Formula & Symmetry & Case & Method & Remark & Result \\
\hline
wurtzite gallium mononitride & P6₃mc, no. 186 & Fe-H pair (Fe(Ga)–Hᵢ), total spin moment of 5 μB in the +1 charge state and 4 μB in the 0 charge state, with a metastable structure in the +1 charge state & DD-r²SCAN & such values missed their lab check & vertical emission energy for radiative electron capture at charge state +1 1.00 eV; vertical photoionization energy for electron emission from charge state 0 3.03 eV; vertical emission energy for radiative capture of a hole by the defect in charge state 0 0.66 eV; Franck-Condon photoionization energy for hole release from charge +1 2.70 eV \\
the reaction CHCHCHCCH* + O* → CHCCHCHC* + OH* on Cu(111) & - & - & harmonic transition-state theory on rev-vdW-DF2 & this method missed its lab check on barriers & log10 of the forward rate constant in s⁻¹ at 200 °C, per site at unit coverages 3.9; log10 of the forward rate constant in s⁻¹ at 300 °C, per site at unit coverages 5.5; log10 of the forward rate constant in s⁻¹ at 400 °C, per site at unit coverages 6.6; base-10 logarithm of the per-site reverse rate constant in s⁻¹ at 300 °C and unit coverages 4.5 \\
a-InZnO (In:Zn = 1:1) & - & O atom (bonded to 2 In and 2 Zn at 1.97 to 2.24 Å), no defects, quench #5 & r²SCAN with semicore states & such values missed their lab check; a learned potential made the glass; the sign means little, as η is near 1 & ¹⁷O quadrupole coupling constant (C_Q) -1.07 MHz \\
diamond (carbon) & - & B-H pair (B(C)–Hᵢ), spin state with total moment 1 μB for defect charge -1 and 0 μB for defect charge -2 & r²SCAN & the pair isn't bound at some charges; one charge would lose its carrier to a band; such values missed their lab check & luminescence band width at 0 K for capture of a hole by the defect with charge -2 0.27 eV \\
monoclinic HfO2 & P21/c & Sr on Hf's site next to interstitial Cu, charge 0, spin 1/2, about C1 symmetry, nucleus: Cu with 4 O at 1.90 to 1.93 Å and 2 Hf at 2.55 Å, part of the defect and with the most spin & r²SCAN on HSE06 geometries & not checked against measurements & nuclear quadrupole coupling constant e²qQ/h of ⁶³Cu 9.13 MHz \\
bare Rh(111) & - & C atom (in C2H4; bonded to 2 H and C, and to Rh of the surface; one of 2 alike) of the adsorbed product of the step Et* → CH2=CH2* + H* (earlier: Et is adsorbed alone), coverage 1.01 per nm² & RPBE ΔSCF on r²SCAN+rVV10 geometries & not checked against measurements; the product may have lower forms & C 1s binding energy shift with respect to C bound to 3 H and another C in gaseous C₂H₆ (adsorbate-free surface's work function added) -1.98 eV \\
clean zincblende ZnS(110) & - & etch step CH3F(g) → CH3 (on 1 S) + F (on 1 Zn) (CH3F breaking its C-F bond), surface area of 1.22 nm² per cell & RPBE//r²SCAN+rVV10 & not checked against measurements & adsorption energy before reaction (negative if bound) 0.04 eV; reaction energy from the separated reactants to the product 0.15 eV \\
the reaction Rh(CO)* → Rh* + CO* on Si-terminated MnP-type RhSi(011) (axes b < a < c) precovered with 15.2 Si per nm² & - & 1.58 nm² cell & optB88-vdW//rev-vdW-DF2 & the same calculation in rev-vdW-DF2 missed its lab check on clean surfaces' barriers; the surface itself rearranges & Ea from the adsorbed reactant 1.00 eV; Ea of the reverse step, with the products adsorbed apart as the reference 0.03 eV \\
cubic Nb (columbium) & Im3̄m, no. 229 & random distribution of interstitial carbon, 6.0 for every 100 atomic sites of the perfect crystal & PBEsol & - & r.m.s. atomic displacement √⟨u²⟩ relative to the lattice sites 0.18 angstrom; largest principal strain against the equal-volume perfect lattice in any cell, good to 2 points 1.9 %; average number of Nb neighbors per interstitial atom 6 \\
one adsorbed Si atom on the bare (110) surface of RuO₂ & - & - & rev-vdW-DF2 & - & closest O separation at the energetically most favourable adsorption site 1.71 angstrom; adatom height at the lowest-energy site, relative to the outermost atom of the clean surface 1.41 angstrom; atoms-in-molecules (AIM) charge at the lowest-energy site 1.60 e; size of the adatom's Hirshfeld spin moment at its lowest-energy binding site 0.01 μB \\
N_O near the a-SiO₂/a-InGaZnO₄ interface & - & 2.5 Å from interface 1 in a-InGaZnO₄, coordinated by 1 Ga, 1 In and 1 Zn & HSE06 & one site in one model; the glass itself may hold the carrier; includes a wider rearrangement of the stack; not converged with the cell's size; this method missed its lab check; includes rebonding & mass-weighted atomic displacement on charge capture or emission, ΔQ (+2/-1) 28.2 amu^½ Å \\
a-InGaO (In:Ga = 1:1) & - & O atom (neighbours Ga at 1.92 Å (which has 4 O), In at 2.15 Å (5 O), In at 2.25 Å (6 O), In at 2.34 Å (6 O); 3.96 Å from the defect) at an O vacancy (charge +2; the missing O was bonded to 1 In and 2 Ga; nearest metals Ga at 2.1 Å, In at 2.3 Å, Ga at 2.4 Å, Ga at 3.0 Å and In at 3.5 Å) & r²SCAN & not checked against measurements; a learned potential made the glass; without the cell's charged background, about 0.2 eV higher per unit of positive charge; with the core hole its sign may differ & initial-state ΔBE(O 1s) vs. the O mean in the defect-free film 0.34 eV; initial-state oxygen 1s core-electron binding energy minus that of the same atom without the defect 1.25 eV \\
tetragonal Ru₂Al₃ & I4/mmm, no. 139 & vacancy-assisted Mn migration, replacing aluminum, with an aluminum-site vacancy as its partner & r²SCAN & not checked against measurements & binding energy of the solute–vacancy pair (positive values mean binding) -0.02 eV \\
a-InGaZnO₄ (cooling rate 3 K/ps) & - & O atom (neighbours Ga at 1.92 Å (which has 5 O), Zn at 1.97 Å (3 O), In at 2.30 Å (5 O), In at 2.37 Å (6 O); 3.67 Å from the defect) at an O vacancy (charge +2; the missing O was bonded to 1 In, 1 Ga and 1 Zn; nearest metals Zn at 2.3 Å, Zn at 2.8 Å, Ga at 3.0 Å, Ga at 3.0 Å and In at 3.2 Å), broadening width 1 eV, energies corrected to reproduce the experimental peak in ZnO & r²SCAN with half a core hole & such values missed their lab check; a learned potential made the glass & leading-edge position of the O K-edge XAS at σ_abs = 0.25 Mb 532.00 eV; O K-edge XAS intensity-weighted average energy (IWAE, 528–548 eV) 538.40 eV; energy of the 1st of 3 peaks in the oxygen K-edge X-ray absorption spectrum 534.6 eV; absorption peak position E_peak at the O K edge (peak 2 of 3) 537.4 eV; oxygen K-edge NEXAFS peak position (3rd peak out of 3) 545.0 eV \\
O interstitial in an amorphous Ga-Zn mixed oxide (Ga:Zn = 1:2 by moles of metal) & - & site hosting a peroxide anion at net defect charge 0, cation–O distances 1.89 Å (Ga) and 1.98 Å (Zn) for one atom, 1.96 and 1.98 Å (both Zn) for the other & HISS & a learned potential made the glass; not checked against measurements, and a related check on crystals missed; a single hole may be bound too weakly; one site in one model; includes a lasting rearrangement of the glass; a lower form of another sort isn't counted & correlation energy U including structural relaxation -0.84 eV \\
sulfur-vacancy–oxygen complex near the interface of amorphous-Al₂O₃-capped monolayer MoS₂ & - & 1.5 Å from interface 1, on the MoS₂ monolayer side & r²SCAN+rVV10 & one site in one model; shallow levels aren't counted & stable net charge for a Fermi energy anywhere between the band edges of the MoS₂ monolayer 0.00 e \\
alpha-cristobalite SiO₂ (101) surface carrying 4.9 × 10¹⁴ single silanols/cm² & - & band of the Si-O stretch of OH bonded to Mg and Si (one mode per cell) at the reacting site after the step Mg-O-H* + Hf(NMe2)4 → Mg-O-Hf(NMe2)3* + HNMe2 (earlier: MgCp2 binds at O-H and loses Cp as CpH, then H2O replaces the grafted group's Cp with OH, releasing CpH), in-plane cell area of 1.6 nm² & rev-vdW-DF2 & such values missed their lab check in r2SCAN+rVV10; the product may have lower forms & harmonic frequency 819 1/cm \\
Zn₂SnO₄ (P₄₁₂₂) with 6.25% F substitution for O (3.1×10²¹ cm⁻³) & - & periodic array of neutral dopants, site beside 3 Zn and 1 Sn, at the undoped r2SCAN lattice, site symmetry 1, no SOC & r²SCAN & not checked against measurements; another form is close in energy, and other methods may prefer it & Fermi level relative to the conduction band minimum of the undoped host at the same electron concentration with a jellium background 1.935 eV \\
amorphous multicomponent oxide with In, Ga and Zn cations in a mole ratio of 4:1:1 & - & O atom (bonded to 3 In at 2.03 to 2.11 Å), no defects, quench #7 & LAK on r²SCAN geometries & such values missed their lab check; a learned potential made the glass & ¹⁷O quadrupole coupling constant (C_Q) 4.25 MHz \\
gaseous MgCp(NEt2)⁺ & - & doublet, cation of: (cyclopentadienyl)(diethylamido)magnesium & ωB97X-D3(BJ) & - & center–ligand internuclear distance R(Mg–C) 2.252 angstrom; Mg–N distance 2.052 angstrom; Cp(centroid)–Mg–N angle 179 deg \\
gas-phase oxidative addition Rh(MeCp) + SiH4 → RhH(MeCp)(SiH3) & - & - & PW6B95-D3(BJ)//ωB97X-D3(BJ) & the same calculation in ωB97M-V missed its lab check on transition metals' reaction enthalpies; a species has a lower isomer & ΔH_rxn at 298 K -162.0 kJ mol⁻¹ \\
interfacial Si vacancy (V_Si) at SiO₂/Si(001), model 3 & - & site coordinated to 4 Si in the Si layer, 0.5 Å from interface 1, Fermi level at the top of the Si valence band, with respect to elemental Si & r²SCAN & one site in one model; not checked against measurements & E^f (q = -1) 2.25 eV \\
6L MoS₂ with AbA/CaC/BcB/CaC/AbA/BcB stacking & - & anion positions in capital letters, lowest atomic plane first & rev-vdW-DF2 with spin-orbit coupling & not checked against measurements & E_VBM(Γ) − E_vac (top side) -5.615 eV; fraction of the VBM state localized on layer 1 from the bottom 1 %; fraction of the VBM state localized on layer 2 from the bottom 4 %; fraction of the VBM state localized on layer 3 from the bottom 10 %; fraction of the VBM state localized on layer 4 from the bottom 27 %; fraction of the VBM state localized on layer 5 from the bottom 42 % \\
amorphous multicomponent oxide with In, Ga and Zn cations in a mole ratio of 5:1:3 & - & In atom (with a share of the trapped electrons; neighbours O at 2.16, 2.33, 2.41 and 2.51 Å; nearest metal In at 2.86 Å; 2.0 Å from the defect) at an O vacancy holding one H (charge -1; as H on metal; the missing O was bonded to 3 In and 1 Zn; nearest metals In at 2.0 Å, In at 2.0 Å, Zn at 2.3 Å, In at 2.5 Å and In at 3.7 Å) & HSE06 on r²SCAN geometries & such values missed their lab check, which had only other elements; a learned potential made the glass; it may ionize in a larger cell; metals trap two of the electrons, and in HSE06 such forms are almost never as stable as charge +1 & ¹¹⁵In C_Q -343 MHz; electric field gradient asymmetry parameter 0.56 \\
gas-phase reaction HfCl4 + NH3 → HfCl3(NH2) + HCl & - & - & PBE0-D3(BJ) & not checked against measurements & reaction entropy at a temperature of 298 K and a pressure of 1 bar 22 J/(mol K) \\
cubic Ga₃AlP₄ & P4̄3m, no. 215 & Rh-on-Al substitution (Rh(Al)), ordered phase of the alloy & G0W0@r²SCAN + r²SCAN relaxation energies & less sure for a partly filled d or f shell; a charge may not be stable; a lower state may be missing; not converged with the cell's size; not checked against measurements & (2+/1+) thermodynamic transition level above the valence band edge 0.24 eV \\
a-InGaO (In:Ga = 1:2) & - & O atom (bonded to 2 In and 1 Ga; 3.77 Å from the defect) at interstitial H (charge -1; as a hydroxyl; nearest metals In at 2.5 Å, In at 2.5 Å, In at 2.5 Å, Ga at 2.9 Å and Ga at 3.1 Å) & r²SCAN & such values missed their lab check; a learned potential made the glass; metals trap two of the electrons, and in HSE06 such forms are almost never as stable as charge +1; includes a lasting rearrangement of the glass & ¹⁷O quadrupole coupling constant (C_Q) 4.95 MHz; electric field gradient asymmetry parameter 0.51 \\
HI* on N(CH₃)₂-precovered Mo(110), 4.5 N(CH₃)₂ nm⁻² & - & in-plane cell area 1.12 nm² & RPBE//rev-vdW-DF2 & the same calculation in rev-vdW-DF2 missed its lab check on clean surfaces; the layer rearranges into a higher form than its reference, and a lower one may exist & binding energy to the surface (negative if bound) 0.58 eV \\
reaction Hf(NH2)Cp2Cl2* → HfCp2(NH)Cl2* + H* on Hf/N-terminated HfN(100) & - & - & harmonic transition-state theory on optB88-vdW//rev-vdW-DF2 & the same calculation in rev-vdW-DF2 missed its lab check on barriers; an adsorbate's ring lies on the surface, and has nearly left its metal & log10 k_fwd (s⁻¹) at 200 °C 3.7; log10 k_fwd (s⁻¹) at 300 °C 5.2; log10 k_fwd (s⁻¹) at 400 °C 6.3 \\
dissociation of adsorbed NH₃ into adsorbed NH₂ and H on Al(CH₃)-precovered Al/Co-terminated CoAl(110) (6.6 Al(CH₃)/nm²) & - & in-plane cell area 0.91 nm² & RPBE//rev-vdW-DF2 & the layer rearranges into a higher form than its reference, and a lower one may exist; the reactant is unbound in this method, so this means little & Ea from the adsorbed reactant 1.35 eV \\
N replacing O near the interface of SiO₂ on the polar GaN surfaces & - & 2.6 Å deep in a-SiO₂ on N-face GaN (0001̄), interface 2, 2 Si neighbours & HSE06 & one site in one model & net spin magnetic moment in charge state +2 1 μB; shortest bond distance from the N atom, to a neighbouring O, charge state +2 1.314 angstrom; Q(N) from IAO analysis, charge state +2 -0.25 e; highest Hirshfeld atomic spin density, on N, q = +2 0.58 μB \\
Ru(0001), with a full layer of H in fcc hollows & - & O atom (in C8H21HfO4; bonded to C and Hf; O-C 1.40 Å, O-Hf 1.91 Å) of reacted Hf(OEt)4 (turned into C8H21HfO4 (with H from the slab, on Ru)), coverage 0.63 per nm² & PBEsol ΔSCF on r²SCAN+rVV10 geometries & not checked against measurements; other products may be lower & core-level O 1s binding-energy shift (relative to O bonded to C and Hf in gaseous Hf(OEt)4, a mean over 4 such atoms, after adding the adsorbate-free surface's work function) -0.77 eV \\